Computed values

compound	symmetry	system	functional	remark	result
o-hafnium oxide	Pca21, orthorhombic	Ta_Hf	HSE06	-	Ta–O nearest-neighbour bond length for charge +1 1.92 Å; off-center distance of the Ta dopant, charge state +1 0.02 Å; Ta–O nearest-neighbour bond length for charge 0 2.01 Å; off-center distance of the Ta dopant, charge state 0 0.03 Å; Ta–O nearest-neighbour bond length for charge -1 2.11 Å; off-center distance of the Ta dopant, charge state -1 0.06 Å
aqueous cleavage of the Si-Si bond of Si(SiH3)(CH3)(OH)-SiH3 (a cluster model of silicon with carbon) by water	-	direct reaction in pure water with 3 more waters included explicitly, no intermediate adduct	ωB97M-V/SMD//B3LYP-D4	this method missed its lab check	gas-phase electronic term ΔE‡_gas of the Gibbs energy of activation at 25 °C 122.5 kJ mol⁻¹; continuum solvation component of the Gibbs free energy barrier at 25 °C -66.0 kJ mol⁻¹; ZPE correction to the activation free energy at 25 °C 3.8 kJ mol⁻¹; thermal enthalpy component of the free energy barrier at 25 °C -2.2 kJ mol⁻¹; entropy correction (-TΔS) to the Gibbs activation energy at 25 °C 47.9 kJ mol⁻¹
a 6-atom Rh cluster on bare TiN(111), ending in Ti	-	lowest form found, unreacted with the surface	PBEsol	the same calculation in r2SCAN+rVV10 missed its lab check; a larger cell may hold a lower, longer shape; the slab's magnetism may be an artefact	E_form per atom (vs. bulk metal) -0.55 eV; cohesive energy per atom of the adsorbed cluster, including its bonding to the surface, vs. free atoms (positive = bound) 7.22 eV; E_4 + E_2 − EN (adsorbed clusters, N the total number of atoms) 0.31 eV; E_3 + E_3 − EN (adsorbed clusters, N the total number of atoms) 0.22 eV
gaseous W(vinyl)Cl5	-	name: pentachloro(vinyl)tungsten	ωB97M-V//ωB97X-D3(BJ)	not checked against measurements	vertical IP 10.08 eV; adiabatic ionisation energy to the rearranged cation 7.25 eV; EA_vert 3.77 eV
amorphous In-Ga-Zn oxide (In:Ga:Zn = 2:2:1)	-	O atom (bonded to 2 In and 1 Zn; 2.92 Å from the defect) at interstitial H (charge -1; as a hydroxyl; nearest metals Zn at 2.6 Å, In at 2.7 Å, In at 2.8 Å, In at 3.0 Å and Ga at 3.2 Å)	LAK on r²SCAN geometries	such values missed their lab check; a learned potential made the glass; metals trap two of the electrons, and in HSE06 such forms are almost never as stable as charge +1; includes a lasting rearrangement of the glass	¹⁷O NMR quadrupolar coupling parameter C_Q 4.85 MHz
InGaZnO4 with an amorphous structure	-	O atom (bonded to 2 In and 1 Ga; 3.82 Å from the defect) at an O vacancy (charge 0; the missing O was bonded to 1 Ga and 2 Zn; nearest metals Ga at 1.5 Å, Zn at 1.5 Å, Zn at 2.2 Å, Ga at 3.2 Å and Ga at 3.6 Å)	HSE06 on r²SCAN geometries	such values missed their lab check; a learned potential made the glass	¹⁷O NMR quadrupolar coupling parameter C_Q -4.96 MHz
diamond cubic silicon	Fd-3m, cubic	Co_i–B_Si center, charge 0, spin 1, about C3v symmetry, nucleus: B with 4 Si at 2.09 to 2.15 Å and 1 Co at 2.17 Å, part of the defect, 2.17 Å from the atom with the most spin	r²SCAN on HSE06 geometries	-	nuclear quadrupole coupling constant of ¹¹B -0.52 MHz; net spin within the atom's Voronoi cell 0.085 electrons
dissociation of adsorbed CH3C(O)NCH into adsorbed CH3C(O)NC and H on Cu(111)	-	-	rev-vdW-DF2	not checked against measurements	ΔE_rxn (species adsorbed separately) 0.05 eV